First-principles data

## amorphous InGaZnO$_4$ (a-InGaZnO$_4$), O atom (neighbours Zn at 1.89 Å (which has 4 O), Zn at 2.03 Å (4 O), Zn at 2.04 Å (3 O), In at 2.45 Å (6 O); 2.59 Å from the defect) at an O vacancy (charge 0; the missing O was bonded to 1 In and 3 Zn; nearest metals Zn at 1.6 Å, Zn at 1.8 Å, In at 1.9 Å, Zn at 2.5 Å and Ga at 3.3 Å), 1 eV broadening, energy scale calibrated to ZnO's measured peak
LAK with a full core hole on r²SCAN geometries results
remark: not checked against measurements; a learned potential made the glass
peak cross-section of the O K-edge absorption (1st of 2 peaks): 1.00 Mb
peak cross-section of the O K-edge absorption (2nd of 2 peaks): 0.72 Mb